DFT-r2SCAN gives a neutral Ge-on-Ru antisite in Ru2GeSi (Fm-3m) (32-atom cell) a mean density of states in a window of roughly ±0.4 eV centred on EF of 0.281 states/eV per atom.